DFT results

ωB97M-V//r2SCAN+rVV10 run on SrF₂ (111), reaction Sr* + 2 F* + Hdmae(g) → Sr vacancy + SrF(dmae)(g) + HF(g) (dmae = 2-dimethylaminoethoxide) at a top Sr atom (originally bonded to 7 F), 1.29 nm² supercell (remark: r2SCAN+rVV10 missed its lab check on which materials etch) finished: overall reaction energy per atom removed = 7.16 eV
LAK with a full core hole on r2SCAN geometries run on InGaZnO₄ in a low-density amorphous state at 5.53 g/cm³, O atom (neighbours Zn at 2.01 Å (which has 4 O), Zn at 2.10 Å (4 O), In at 2.13 Å (4 O), In at 2.28 Å (6 O); 2.85 Å from the defect) at an O vacancy (charge 0; the missing O was bonded to 1 In, 1 Ga and 2 Zn; nearest metals Ga at 1.6 Å, Zn at 1.8 Å, In at 2.2 Å, Zn at 2.6 Å and Ga at 3.5 Å), smeared by 1 eV, energy axis anchored to the peak position measured for ZnO (remark: not checked against measurements; a learned potential made the glass) finished: O K-edge absorption cross section at the 1st of 4 peaks = 0.81 Mb, maximum cross-section σ_max of O K-edge absorption peak 2 of 4 = 1.09 Mb, σ_abs at the 3rd of 4 O K-edge peaks = 0.69 Mb, O K-edge NEXAFS peak height (absolute cross section, 4th of 4 peaks) = 0.42 Mb
r2SCAN+rVV10 run on slab model of the antipolar orthorhombic Pbca ZrO₂ (010) surface (free-standing, 6 cation layers), Miller indices refer to a 10.1 × 5.3 × 5.1 Å cell, 2 O per 51 Å² cell on each surface replaced by 2 F each (remark: not checked against measurements; the bare film is only metastable) finished: total-energy change per oxygen atom of the bare film replaced by 2 F, with uptake of HF and release of H₂O (exothermic if negative) = -3.047 eV, ionization potential change ΔI compared with the bare slab (bulk valence band top to vacuum level, both faces averaged) = -0.61 eV
r2SCAN+rVV10 run on CuCl(110), reaction Cu* + Cl* + HNMe2(g) → Cu vacancy + Cu(NMe2)(g) + HCl(g) at a top Cu atom (originally bonded to 3 Cl), 1.60 nm² cell (remark: this method missed its lab check on which materials etch; the whole slab distorted, so it may not be the real surface) finished: overall reaction energy per atom removed = 4.44 eV
DFT-r2SCAN run on amorphous In-Ga-Zn-O (In:Ga:Zn = 2:1:2), O atom (bonded to 2 Ga and 1 Zn; 1.76 Å from the defect) at an O vacancy holding two H (charge +2; as one H on metal and a hydroxyl; the missing O was bonded to 1 In, 1 Ga and 1 Zn; nearest metals Ga at 1.7 Å, In at 2.3 Å, Zn at 2.4 Å, In at 3.3 Å and Zn at 3.4 Å) (remark: not checked against measurements; a learned potential made the glass; without the cell's charged background, about 0.2 eV higher per unit of positive charge; with the core hole its sign may differ) finished: initial-state O 1s core-level binding energy shift relative to the O average in the defect-free film = 0.59 eV, initial-state ΔBE(O 1s) vs. the same atom without the defect = 0.18 eV
r2SCAN molecular dynamics run on Al₂O₃ (aluminium oxide), lattice Al atom given an initial recoil energy, corundum structure, PKA coordinated by 6 O, 190-atom supercell, T = 0 K, recoil direction about 3° from [000-1] and 61° from the direction to a bonded neighbor, impact parameter 0.2 Å with the Al atom 3.8 Å ahead finished: greatest distance of the primary recoil atom from its original site for an initial kinetic energy of 4.8 eV = 1.83 Å, greatest distance of the primary recoil atom from its original site for an initial kinetic energy of 5.76 eV = 1.90 Å, greatest distance of the primary recoil atom from its original site for an initial kinetic energy of 6.91 eV = 1.98 Å, greatest distance of the primary recoil atom from its original site for an initial kinetic energy of 8.29 eV = 2.05 Å, greatest distance of the primary recoil atom from its original site for an initial kinetic energy of 9.95 eV = 2.13 Å, greatest distance of the primary recoil atom from its original site for an initial kinetic energy of 11.9 eV = 2.20 Å
DFT-r2SCAN run on non-crystalline In-Zn oxide of metal composition In:Zn = 1:1, In atom (bonded to 6 O; 3.03 Å from the defect) at an O vacancy with one H 3.4 Å away (charge -1; as H on metal; the missing O was bonded to 3 In and 1 Zn; the metals nearest to the vacant site are Zn at 1.6 Å, In at 1.9 Å, In at 1.9 Å, In at 2.8 Å and In at 3.4 Å) (remark: not checked against measurements; a learned potential made the glass; it may ionize in a larger cell; metals trap two of the electrons, and in HSE06 such forms are almost never as stable as charge +1; without the cell's charged background, about 0.2 eV higher per unit of positive charge; with the core hole its sign may differ) finished: initial-state In 1s core-level binding energy shift relative to the In average in the defect-free film = 0.42 eV, initial-state ΔBE(In 1s) vs. the same atom without the defect = 0.29 eV
RPBE//r2SCAN+rVV10 run on NiF₂ (110), reaction NiI* + F* → Ni vacancy + NiFI(g) at a top Ni atom (originally bonded to 5 F), 1.20 nm² supercell (remark: not checked against measurements) finished: energy change on desorption of the etch product = 2.20 eV